BaIrIn$_2$ in R3m, Ge on the In site (site 2 of 2), sublattice concentration 1/16 by PBEsol => substitution energy -0.23 eV
Pd$_2$GeO$_6$ in C2/m, two-dimensional crystal, 2L by HSEsol (remark: doubtful) => orientationally averaged effective hole mass (harmonic average) 2.847 m0
CaMgTi2O6 in R3, neutral O vacancy (4-fold site), 40-atom cell by DD-RSH-CAM => computed largest spacing between adjacent energy levels near the Fermi level 3.828 eV, computed energy gap between occupied and unoccupied states 2.900 eV
Nb$_8$V$_2$Mo, thin (100)-oriented layer, roughly 8 angstroms thick, using the ordered phase's crystallographic axes, outermost vanadium atoms replaced by titanium by mBEEF => N(E) within ~0.2 eV of E$_F$ 1.216 states/eV per atom